Simulation summary

formula  space group  system  theory  result  expt.
RaBi$_{2}$Mo$_{4}$O$_{16}$  #15  -  r²SCAN+rVV10  bulk modulus 52 GPa  -
AgGa$_{5}$S$_{8}$(001) surface  #111  -  DFT-r2SCAN  surface energy 0.33 J/m²  -
pyrite-type SiO2  Pa-3  -  DFT-r2SCAN  bulk modulus 351 GPa  SiO2 (amorphous): bulk modulus 38 GPa (293 K)
yavapaiite-type BaGe(PO4)2  C2/m  -  r²SCAN0  calculated least direct gap 8.14 eV; density 4.30 g/cm³; energy above competing phases -44 meV/atom  -
Hf$_{6}$NiBi$_{2}$  #189  -  DFT-r2SCAN  density 13.39 g/cm³; energy above competing phases -56 meV/atom; cohesive energy 5.57 eV/atom; states at Fermi level 0.56 per eV per atom  -
Hf4GaN2  P63/mmc  (10-10) surface  DFT-r2SCAN  work function 3.87 eV  -
NaGeBO$_{4}$  #82  -  DFT-r2SCAN  electronic permittivity by r2SCAN 2.70  -
CrTeCl  #59  -  r²SCAN+rVV10  volume 24.4 Å³ per atom  -
TiVO$_{4}$  #20  -  DFT-HSE06  calculated band gap 2.21 eV  -
ScTiVO$_{4}$  #91  -  r²SCAN+U  volume 11.7 Å³ per atom  -
C54 titanium disilicide(311) surface  -  -  DFT-r2SCAN  work function 4.14 eV  TiSi2 (Fddd): work function 3.95 eV
half-Heusler ScRhTe  -  -  r²SCAN+rVV10  calculated band gap 0.86 eV  -
Sr$_{3}$IrN$_{3}$(0001) surface  #176  -  DFT-r2SCAN  ionization potential 2.92 eV  -
Ca2Ga7Ge  P-4m2  -  DFT-r2SCAN  density 5.27 g/cm³; energy above competing phases 47 meV/atom; cohesive energy 3.16 eV/atom; states at Fermi level 0.21 per eV per atom  -
CuInSiTe$_{4}$  #82  -  DFT-HSE06  calculated least direct gap 1.86 eV; calculated band gap with spin-orbit coupling 1.28 eV  -
Mg3O2(OH)2  P-3m1  -  r²SCAN+rVV10  net magnetic moment 0.00 μB per atom  -
YMn2GeC  Cmcm  -  r²SCAN+DMFT at 600 K with a fixed double counting  magnetic ions' share of the states at the poorer edge of the gap by DMFT, taken as 0 if there is no gap or a wide band sets it 0.00 %  -
Sr2IrNbO6  C2/m  (111) facet  DFT-r2SCAN  surface energy 1.51 J/m²  -
nickel orthotitanate  #227  -  PBEsol+DMFT at 600 K  magnetic ions' share of the states at the poorer edge of the gap by DMFT, taken as 0 if there is no gap or a wide band sets it 4 %  -
InGeSe  #166  -  DFT-r2SCAN  net magnetic moment 0.00 μB per atom  -
Na$_{2}$ZnSn$_{3}$  #26  -  DFT-r2SCAN  net magnetic moment 0.00 μB per atom  -
AuInI$_{4}$  #11  -  r²SCAN+rVV10  calculated band gap 2.07 eV  -
MnFeIn$_{2}$  #123  -  DFT-r2SCAN  largest atomic moment 3.79 μB; magnetisation 0.00 T; size of the spin polarisation at Fermi level 0.00 %; lead of parallel spins over the best other order -62 meV per magnetic atom  -
Ca$_{5}$P$_{8}$(11$\bar{2}$) surface  #12  -  DFT-r2SCAN  surface energy 0.81 J/m²  -
ordered InSb$_{0.5}$P$_{0.5}$  #122  -  r²SCAN, at 300 K with vibrations  volume at 300 K with vibrations by r2SCAN 30.28 Å³ per atom  -
Mn$_{8}$Ge(301) surface  #139  -  DFT-r2SCAN  work function 4.40 eV  -
VCo  #221  -  DFT-r2SCAN  Young's modulus 269 GPa  -
ordered Ge$_{0.75}$Si$_{0.25}$  #115  -  DFT-r2SCAN  calculated band gap 0.56 eV  -
Ru2MnAl  Fm-3m  -  r²SCAN with spin-orbit coupling in second variation  orbital moment of the most magnetic atom in r2SCAN 0.023 μB  -
SrAg2MnV2O8  C2/c  -  r²SCAN+U  formation energy -2.12 eV per atom  -
Pb$_{4}$Ti$_{2}$Sb$_{2}$O$_{13}$  #44  -  DFT-HSE06  calculated least direct gap 3.21 eV  -
V8MoCr2  C2/m  (112) surface  DFT-r2SCAN  surface energy 2.54 J/m²  -